gaseous Ti(SiF2I)I3
functional: ωB97X-D3(BJ)
dipole moment: 1.06 D

gaseous MoO2Cl2(PMe3)
functional: PBE0-D3(BJ)
dipole moment: 7.50 D
ε_HOMO: -7.75 eV
calculated E_LUMO − E_HOMO: 4.89 eV
E_ZPE: 326.0 kJ mol⁻¹
S°_298: 489 J/(mol K)
harmonic wavenumber of the strongest infrared band: 990 cm^-1

gaseous Co(CH3O)(CO)3
functional: ωB97X-D3(BJ)
dipole moment: 1.92 D

gaseous Si(CH3)3(cyclo[NSiH2NHSiH2])
functional: ωB97X-D3(BJ)
dipole moment: 0.30 D

gaseous SiBr3SiBrCl2
functional: ωB97X-D3(BJ)
dipole moment: 0.14 D

free pair of neutral rubidium and ruthenium atoms, lowest electronic state found, positive if the Ru end is positive
functional: scalar-relativistic r2SCAN
dipole moment with the atoms 0.3 Å apart: -2.46 D
dipole moment with the atoms 0.35 Å apart: 4.23 D
dipole moment with the atoms 0.4 Å apart: 1.84 D
dipole moment with the atoms 0.45 Å apart: 1.46 D
dipole moment with the atoms 0.5 Å apart: 1.11 D
dipole moment with the atoms 0.6 Å apart: 0.66 D

free pair of neutral manganese and indium atoms, lowest electronic state found, positive if the In end is positive
functional: scalar-relativistic r2SCAN
dipole moment with the atoms 1.3 Å apart: -2.52 D
dipole moment with the atoms 1.4 Å apart: -0.53 D
dipole moment with the atoms 1.5 Å apart: -0.60 D
dipole moment with the atoms 1.6 Å apart: -0.71 D
dipole moment with the atoms 1.8 Å apart: -0.92 D
dipole moment with the atoms 2 Å apart: -1.10 D

gaseous [InEt]2
functional: PBE0-D3(BJ)
dipole moment: 0.59 D
ε_HOMO: -5.22 eV
calculated E_LUMO − E_HOMO: 3.08 eV
E_ZPE: 332.7 kJ mol⁻¹
S°_298: 458 J/(mol K)
harmonic wavenumber of the strongest infrared band: 536 cm^-1

gaseous RhH(OH)Cl(CO)
functional: ωB97X-D3(BJ)
dipole moment: 3.00 D

free pair of neutral iron and hafnium atoms, lowest electronic state found, positive if the Hf end is positive
functional: scalar-relativistic r2SCAN
dipole moment with the atoms 1.3 Å apart: 0.41 D
dipole moment with the atoms 1.4 Å apart: 0.30 D
dipole moment with the atoms 1.5 Å apart: 0.18 D
dipole moment with the atoms 1.6 Å apart: 0.10 D
dipole moment with the atoms 1.8 Å apart: 0.32 D

gaseous COS, name: carbonyl sulfide
functional: ωB97M-V without VV10//ωB97X-D3(BJ)
dipole moment: 0.74 D

gaseous RuCp(allyl)(CO), name: (allyl)(carbonyl)(cyclopentadienyl)ruthenium
functional: ωB97M-V without VV10//ωB97X-D3(BJ)
dipole moment: 2.48 D

an isolated pair of neutral Rb and Xe atoms, lowest electronic state found, positive if the Xe end is positive
functional: scalar-relativistic r2SCAN
dipole moment with the atoms 1.3 Å apart: 0.27 D
dipole moment with the atoms 1.4 Å apart: 0.94 D
dipole moment with the atoms 1.5 Å apart: 0.05 D
dipole moment with the atoms 1.6 Å apart: -1.17 D
dipole moment with the atoms 1.8 Å apart: -1.69 D
dipole moment with the atoms 2 Å apart: -1.06 D

gaseous SiH2(N(CH3)2)2
functional: ωB97X-D3(BJ)
dipole moment: 0.93 D

free pair of neutral argon and lutetium atoms, lowest electronic state found, positive if the Lu end is positive
functional: scalar-relativistic r2SCAN
dipole moment with the atoms 1.3 Å apart: 0.12 D
dipole moment with the atoms 1.4 Å apart: 0.10 D
dipole moment with the atoms 1.5 Å apart: -0.20 D
dipole moment with the atoms 1.6 Å apart: -0.68 D
dipole moment with the atoms 1.8 Å apart: -1.85 D
dipole moment with the atoms 2 Å apart: -2.82 D

gaseous ScEtCl2
functional: PBE0-D3(BJ)
dipole moment: 3.04 D
ε_HOMO: -7.30 eV
calculated E_LUMO − E_HOMO: 5.12 eV
E_ZPE: 170.9 kJ mol⁻¹
S°_298: 382 J/(mol K)
harmonic wavenumber of the strongest infrared band: 511 cm^-1

gaseous InMe
functional: PBE0-D3(BJ)
dipole moment: 0.14 D
ε_HOMO: -5.41 eV
calculated E_LUMO − E_HOMO: 3.95 eV
E_ZPE: 87.4 kJ mol⁻¹
S°_298: 259 J/(mol K)
harmonic wavenumber of the strongest infrared band: 432 cm^-1

free pair of neutral oxygen and selenium atoms, lowest electronic state found, positive if the Se end is positive
functional: scalar-relativistic r2SCAN
dipole moment with the atoms 0.45 Å apart: -1.06 D
dipole moment with the atoms 0.5 Å apart: -5.32 D
dipole moment with the atoms 0.6 Å apart: -4.70 D
dipole moment with the atoms 0.7 Å apart: -2.61 D
dipole moment with the atoms 0.8 Å apart: -2.00 D
dipole moment with the atoms 0.9 Å apart: -1.40 D

gaseous ReO3I
functional: PBE0-D3(BJ)
dipole moment: 2.61 D
ε_HOMO: -8.94 eV
calculated E_LUMO − E_HOMO: 5.60 eV
E_ZPE: 28.0 kJ mol⁻¹
S°_298: 342 J/(mol K)
harmonic wavenumber of the strongest infrared band: 1026 cm^-1

free pair of neutral arsenic and gold atoms, lowest electronic state found, positive if the Au end is positive
functional: scalar-relativistic r2SCAN
dipole moment with the atoms 1.4 Å apart: 0.40 D
dipole moment with the atoms 1.5 Å apart: 0.70 D
dipole moment with the atoms 1.6 Å apart: 0.91 D
dipole moment with the atoms 1.8 Å apart: 1.15 D
dipole moment with the atoms 2 Å apart: 1.15 D
dipole moment with the atoms 2.2 Å apart: 0.97 D

gaseous MeC≡CMe, name: 2-butyne
functional: ωB97M-V without VV10//ωB97X-D3(BJ)
dipole moment: 0.00 D
mean static electronic polarisability: 7.46 Å^3

gaseous Zn2(S2CNEt2)2(Et)2, from the crystal with space group P21/c, 2 formula units per primitive cell
functional: rev-vdW-DF2
dipole moment: 0.00 D
harmonic frequency of the softest vibrational mode: 11 cm^-1
mean distance between bonded zinc and sulfur atoms: 2.476 Å
mean distance between bonded zinc and carbon atoms: 1.975 Å

gaseous Sb(SiMe3)3, name: tris(trimethylsilyl)antimony
functional: ωB97M-V without VV10//ωB97X-D3(BJ)
dipole moment: 1.31 D

gaseous TaCl4(SH)
functional: PBE0-D3(BJ)
dipole moment: 0.65 D
ε_HOMO: -8.38 eV
calculated E_LUMO − E_HOMO: 4.73 eV
E_ZPE: 39.9 kJ mol⁻¹
S°_298: 420 J/(mol K)
harmonic wavenumber of the strongest infrared band: 370 cm^-1